First-principles data

| Crystal | Space group | System | Theory | Remark | Result | experimental value |
|---|---|---|---|---|---|---|
| Al2GeSnSr3 (100) surface | Imm2 | 10.8 Å slab | DFT (r2SCAN) | - | average nearest-neighbour interatomic distance 2.917 Å; film thickness (nucleus to nucleus) 9.564 Å; shortest interatomic distance 2.439 Å | - |
| AgInMg2Te4 | I-42m | Ga_In, substituted fraction x = 1/4 | PBEsol+D3(BJ) | doubtful: it includes the strain energy of another functional's geometry | substitutional energy -0.06 eV | - |
| ScHfCo4 | F-43m | neutral Hf vacancy, 24-atom cell | OFR2 | - | D(E) averaged from about 0.4 eV below to about 0.4 eV above EF 1.097 states/eV per atom; spin polarisation of the electronic states near the Fermi level -41.34 %; total spin moment per cell 14.42 μ_B; largest atomic spin magnetic moment 1.296 μ_B | - |
| AsBa2NZn | P21/m | - | DFT-PBEsol | - | orientationally averaged effective hole mass (harmonic average) 0.269 mₑ; isotropic shear modulus μ (Hill approximation) 24.37 GPa; isotropic Young's modulus in the Voigt–Reuss–Hill (VRH) scheme 62.33 GPa; Poisson's ratio (Hill) 0.279; polycrystalline longitudinal sound velocity 3.752 km/s; shear sound speed (polycrystalline) 2.078 km/s | - |
| C2Ge2Si3Sn | Pm | - | hybrid DFT (HSE06) | - | calculated band-gap energy 0.00 eV | - |
| Ag2In5Sn | Cm | (010) surface, 6.4 Å film | DFT (r2SCAN) | doubtful | D(E) averaged from about 0.2 eV below to about 0.2 eV above EF 0.315 states/eV per atom | - |
| As2IrSc6 (10-10) surface | P-62m | 6.3 Å slab | r2SCAN+D3(BJ)-ATM+SOC | - | WF 3.14 eV | - |
| As2OSSe | C2/m | - | r2SCAN+D3(BJ) | - | atomic volume 19.8 Å3/atom | - |
| CoNiSi3Ta | R3m | As_Si (next to 3 Co and 1 Ni), substituted fraction x = 1/12 | HISS+SOC | - | D(E) averaged from about 0.4 eV below to about 0.4 eV above EF 0.250 states/eV per atom | - |
| CHfSiZr | - | (110)-oriented film, about 12 Å thick, orientation given in the ordered crystal's axes, with titanium in place of the outermost silicon | DFT (r2SCAN) | - | D(E) averaged from about 0.2 eV below to about 0.2 eV above EF 0.456 states/eV per atom; spin polarisation of the electronic states near the Fermi level -25.56 %; largest atomic spin magnetic moment 1.292 μ_B | - |
| Re2S3Se | P-1 | - | r2SCAN+D3(BJ) | - | electron effective mass m* 0.61 mₑ | - |
| AgPd5 (010) surface | Cmmm | 17.6 Å slab | DFT (r2SCAN) | - | specific surface energy 1.72 J m⁻² | - |
| Ba3VO6 | Cmc21 | Cs substituting for Ba (7-fold site), 16.7% Cs | DFT (LDA) | doubtful: the cells may differ in a second way, such as a distortion that only some of them made, so their differences needn't come from the stated change | total spin moment per cell 1 μ_B | - |
| Hf3Sn2S3Se7 | P3m1 | neutral Se vacancy (site 5 of 7), 45-atom cell | rVV10 | - | calculated widest gap in the density of states around EF 0.335 eV; calculated E_LUMO − E_HOMO 0.335 eV | - |
| IrSiTa (001) surface | Pnma | 10.9 Å slab | TASK | - | WF 4.19 eV | - |
| AsRhTe (010) surface | P21/c | 12.3 Å slab | hybrid DFT (HSE06) | - | calculated band-gap energy 0.36 eV | - |
| CdHg2Te4Zn | Cm | - | DFT-PBEsol | - | E_f -0.23 eV/atom | - |
| AgPt2Sc4Zn (11-20) surface | R-3m | 11.6 Å slab | HISS | - | calculated band-gap energy 0.00 eV | - |
| MgHgO2 | C2/c | (001) surface, 10.7 Å film | HISS | - | calculated Eg (direct) 4.756 eV | - |
| β-P2W (100) surface | - | 4.7 Å slab | DFT-PBEsol | doubtful | D(E) averaged from about 0.2 eV below to about 0.2 eV above EF 0.618 states/eV per atom | - |
| F6Mn2Sn (11-20) surface | P-31m | 5.5 Å slab | HSE03 | - | largest atomic spin magnetic moment 4.327 μ_B | - |
| Pd6TiZr | P63/mmc | - | EAM (force field) | - | isotropic shear modulus μ (Hill approximation) 31.64 GPa; isotropic Young's modulus in the Voigt–Reuss–Hill (VRH) scheme 88.63 GPa; C11 190.2 GPa; C12 137.4 GPa; C13 111.6 GPa; C33 240.0 GPa | - |
| 1T-SnSe2 | P-3m1 | Ir substituting for Sn, 1 in 9 | HSE06+D3(BJ) | - | calculated widest gap in the density of states around EF 1.146 eV; calculated E_LUMO − E_HOMO 0.000 eV | undoped SnSe2 (P-3m1): band gap 1.05 eV (approximate value) |
| C4CrMo4Ta | P2/m | - | BLYP | - | D(E) averaged from about 0.4 eV below to about 0.4 eV above EF 0.640 states/eV per atom; spin polarisation of the electronic states near the Fermi level 13.19 %; largest atomic spin magnetic moment 1.574 μ_B | - |
| BaBiLaNiO6 | Cm | Bi_La^0, 40-atom supercell, referenced to the pure elements | DFT (r2SCAN) | - | energy of formation 6.38 eV | - |
| CrRh3 (311) surface | Pm-3m | 5.6 Å slab | DFT (r2SCAN) | doubtful | WF 4.38 eV | - |
| AuP5Sr8 | I-4 | v_P^0 (site 1 of 2), 28-atom supercell, referenced to the pure elements | PET-OMat-S+D3(BJ) (machine-learned potential) | - | energy of formation 3.10 eV | - |
| CaPt3Sc2 (101) surface | P4/mmm | 12.4 Å slab | DFT-PBEsol | - | specific surface energy 1.65 J m⁻² | - |
| Hf3Se10Ti2 | C2/m | two-dimensional crystal, layer count 1 | rVV10 | doubtful: the gap is so narrow that the bands may be crossed or inverted | calculated Eg (direct) 0.065 eV | - |
| Hg3MgTe6Zn2 | P3m1 | - | r2SCAN-L | - | calculated E_LUMO − E_HOMO 0.147 eV | - |
| AlGaSn2Te2 | P2/m | - | rVV10 | - | average distance between Ga and its 4 nearest neighbours 2.782 Å; average distance between Al and its 4 nearest neighbours 2.739 Å | - |
| Ag2Ca3Zn (100) surface | Cmmm | 12.8 Å slab | DFT (LDA) | - | WF 3.12 eV | - |